DFT results

| Compound | Symmetry | System | Method | Remark | Result |
|---|---|---|---|---|---|
| scandium-doped wurtzite GaN (41.7% of cation sites) | - | (0001)-oriented film at +1% biaxial strain, single Ga28Sc20N48 special quasirandom structure | r2SCAN+rVV10 | - | density 4.860 g/cm³; effective polar phonon frequency (perpendicular to c) 529 cm-1; effective polar phonon frequency (along c) 435 cm-1 |
| H-covered Ge(001)-2×1, with its top layer of Si | - | reaction H* + H* → H2(g) (recombinative desorption) at the two atoms of one dimer (Si-H and Si-H), 2.56 nm² simulation cell | r2SCAN+rVV10 | - | H-H distance at the transition state (a bond that the reaction forms) 0.95 Å; Si-H distance at the transition state (a bond that the reaction breaks, shorter of two) 1.70 Å; Si-H distance at the transition state (a bond that the reaction breaks, longer of two) 2.11 Å; lower bound on the transition state's imaginary frequency 786 cm-1 |
| t-phase ZrO2 (P42/nmc) with 6.25% Y (cation-site basis) and 1.56% compensating O vacancies (O-site basis) | - | film constrained in plane to the (001) net of the polar phase, biaxially strained by -2%, own lowest-energy orientation, alloy modeled by one Zr30Y2O63 SQS | HSE06 on r2SCAN+rVV10 geometries | not checked against measurements | highest filled level relative to the polar Pca21 film's (aligned at the anions) -0.07 eV; lowest empty level relative to the polar Pca21 film's (aligned at the anions) 0.67 eV |
| dicobalt hexacarbonyl tert-butylacetylene adsorbed on bare bixbyite Y2O3(111) | - | coverage 0.52 per nm², intact | r2SCAN+rVV10 | - | shortest bond from adsorbate Co to surface Y 3.20 Å; shortest bond from adsorbate C to surface Y 2.81 Å; shortest bond from adsorbate O to surface Y 2.42 Å; shortest bond from adsorbate C to surface O 1.33 Å; largest change in Co-C bond length on adsorption 0.177 Å; largest change in C-O bond length on adsorption 0.099 Å |
| tungsten mononitride | #221 | Si at the W position | RPBE on r2SCAN geometries | not checked against measurements | solution energy (against bulk Si and bulk W) 2.40 eV |
| gaseous SiH(NsBu2) | - | name: (di-sec-butylamido)hydridosilicon | B2GP-PLYP-D3(BJ)//ωB97X-D3(BJ) | not checked against measurements | vertical ionization energy 7.97 eV; adiabatic ionization energy 7.53 eV |
| gaseous dimethoxydimethylsilane (SiMe2(OMe)2) | - | Si atom (bonded to 2 O and 2 C), isolated molecule | r2SCAN ΔSCF on r2SCAN+rVV10 geometries | - | core-level Si 2p3/2 binding energy (from the vacuum level, calibrated to one measured line) 106.82 eV; core-level Si 2p3/2 binding-energy shift (relative to Si bonded to 4 H in gaseous SiH4) -0.28 eV; initial-state part of the Si 2p3/2 shift (relative to Si bonded to 4 H in gaseous SiH4) 0.03 eV; final-state (screening) part of the Si 2p3/2 shift (relative to Si bonded to 4 H in gaseous SiH4) -0.31 eV |
| gas-phase reaction GaCl2 → GaCl + Cl | - | - | PBE0-D3(BJ) | not checked against measurements | bond dissociation enthalpy at 298 K 205.9 kJ/mol; reaction entropy at 298 K and 1 bar 103 J/(mol K) |
| cyclopentadiene/Ir(111) adsorption system | - | - | RPBE//rev-vdW-DF2 | the same calculation in rev-vdW-DF2 missed its lab check on binding energies | harmonic free energy of adsorption at 10 Pa (200 °C) 0.44 eV; harmonic free energy of adsorption at 10 Pa (300 °C) 0.74 eV; harmonic free energy of adsorption at 10 Pa (400 °C) 1.03 eV |
| the gas-phase reaction Al(dmap)I2 → Al(dmap)I + I | - | dmap: 1-dimethylamino-2-propoxide | a collision-limit estimate on CCSD(T)//PBE0-D3(BJ) with Lindemann falloff | not checked against measurements | log10 of an upper bound on the rate constant in s⁻¹ (300 °C, in 100 Pa of N2) -16.5 |
| single Cu adatom at a B-type step on Cu(111) with Zn in every other edge site | - | - | transition-state theory on r2SCAN+rVV10 | this method missed its lab check on barriers; the added element's arrangement is assumed | rate per path of descending the step by a hop (25 °C) 140 s⁻¹; rate per path of descending the step by a hop (100 °C) 16000 s⁻¹; rate per path of descending the step by a hop (250 °C) 3.5e+06 s⁻¹; rate per path of descending the step by a hop (400 °C) 6.8e+07 s⁻¹ |
| monoclinic (P21/c) HfO2 with Ca on 3.12% of the cation sites and compensating vacancies on 1.56% of the O sites | - | clamped to the polar phase's (111) plane at +3% biaxial strain, in its own lowest orientation, one quasi-random Hf31CaO63 cell | r2SCAN+rVV10 | - | volume per cation site 33.78 Å³; mean in-plane stress (positive if tensile) 0.5 GPa |